Compound, Symmetry, Method, Remark, Direct absorption onset at α = 1 μm⁻¹ [eV], Theoretical onset–gap separation (E_onset − E_gap) [eV], Direct absorption onset at α = 10 μm⁻¹ [eV], α_direct at λ = 589 nm [per μm], "Ideal solar cell efficiency η (thickness L = 0.5 μm, direct absorption) [%]"
CsMgSbCl6, P312, r2SCAN shifted to the HSE06 gap+SOC, -, 4.10, 0.02, 4.12, 0.00, 0.0
BaF₂INa, "P4mm, tetragonal", r2SCAN shifted to the HSE06 gap+SOC, -, 5.31, 0.11, 6.00, 0.00, 0.0
HKNa₂O₂, "I4mm, tetragonal", r2SCAN shifted to the HSE06 gap, -, 3.93, 0.08, 4.96, 0.00, 0.1
delafossite CuLaO₂, "R3̄m, rhombohedral", r2SCAN shifted to the HSE06 gap, -, 3.99, 0.12, 4.20, 0.00, 0.0
CsHSe, "P2₁/m, monoclinic", r2SCAN+rVV10 shifted to the HSE06 gap, -, 4.07, 0.66, 4.95, 0.00, 0.4
MgO₆V₂Zr, "P1, triclinic", r2SCAN+U shifted to the HSE06 gap, -, 2.94, 0.06, 3.01, 0.00, 4.8
MgNiO₉P₂V, "Pnma, orthorhombic", r2SCAN+U shifted to the HSE06 gap, -, 3.65, 0.13, 4.71, 0.00, 0.3
BeF₄K₂, "Pnma, orthorhombic", r2SCAN shifted to the HSE06 gap, -, 9.80, 0.36, 10.39, 0.00, 0.0
NaCuCd2F8, Cmmm, r2SCAN shifted to the HSE06 gap, -, 3.38, 0.13, 3.49, 0.00, 1.9
InLiO₄Si, "Pnma, orthorhombic", r2SCAN shifted to the HSE06 gap, -, 5.50, 0.42, 6.44, 0.00, 0.0
CaNbO₄, "P1̄, triclinic", r2SCAN shifted to the HSE06 gap, -, 4.75, 0.06, 4.94, 0.00, 0.0
FrSbO3, R-3, r2SCAN+rVV10 shifted to the HSE06 gap, -, 4.66, 0.48, 5.30, 0.00, 0.0
H₃KS, "Pmc2₁, orthorhombic", r2SCAN+rVV10 shifted to the HSE06 gap, -, 5.22, 0.53, 5.33, 0.00, 0.0
CS2, Cmce, r2SCAN+rVV10 shifted to the HSE06 gap, -, 3.92, 0.07, 4.05, 0.00, 0.1
CsHgNaSe₂, "Cmme, orthorhombic", r2SCAN+rVV10 shifted to the HSE06 gap, -, 3.22, 0.36, 3.60, 0.00, 2.5
ZnAlCrO4, Imma, r2SCAN+U shifted to the HSE06 gap, -, 5.48, 0.42, 5.70, 0.00, 0.0
As₂BaO₈Pu, "C2/m, monoclinic", r2SCAN shifted to the HSE06 gap, -, 3.75, 0.49, 5.48, 0.00, 0.7
Ag3Cr(PO4)2, C2/m, r2SCAN+U shifted to the HSE06 gap, -, 4.00, 0.66, 4.65, 0.00, 0.1
C8H14N4O4, P-1, r2SCAN+rVV10 shifted to the HSE06 gap, -, 3.97, 0.06, 4.23, 0.00, 0.0
melilite-type Be₂GeHo₂O₇, -, r2SCAN shifted to the HSE06 gap, 4f levels left out, 6.35, 0.01, 7.16, 0.00, 0.0
C₃H₆N₈O₃, "P2₁/c, monoclinic", r2SCAN+rVV10 shifted to the HSE06 gap, -, 3.84, 0.11, 4.02, 0.00, 0.2
Cd₂Na₃O₆U, "C2/m, monoclinic", r2SCAN+U shifted to the HSE06 gap, -, 4.65, 1.69, 5.17, 0.00, 0.0
CoO₅SrTa, "C2/c, monoclinic", r2SCAN+U shifted to the HSE06 gap, -, 2.98, 0.08, 3.61, 0.00, 4.1
AgMo₂O₈Tl₃, "P3̄m1, trigonal", r2SCAN shifted to the HSE06 gap, -, 4.43, 0.24, 4.52, 0.00, 0.0